First-principles data

We ran HSE06 on HgMg4S5 [I-4] ([110] axis strained uniaxially by +1.5%) and found that its c-axis length is 5.660 Å, its crystal density is 3.262 g/cm3, its average nearest-neighbor distance is 2.461 Å, its d_min(Hg–first shell) is 2.570 Å, its maximum first-shell bond length around mercury is 2.571 Å and its mean ε_trans is -0.559 %. When Cs3Tl2GaO6 [C2/m] (under biaxial strain of +1.5% in the (010) plane) is calculated with HSE06, the atomic volume is 17.1 Å³ per atom. When Sr5CaMg4 [P4/mmm] is calculated with PBEsol, the electronic density of states near the Fermi level (within about 0.2 eV) is 0.980 states/eV per atom. When BaSi4O9 [C2] is calculated with HSE06, the ΔH_f is -2.92 eV/atom.